Computed values

MnInO3 (P21/m) | r2SCAN+U | per-atom electron population of the occupied O(2p) states: 5.0 | O 2p-band center vs. VBM (occupied states): -2.80 eV